Computed values

## CoSrC$_{2}$O$_{6}$ (space group No. 12)
PBE+U results
largest spin moment on one atom: 2.750 μB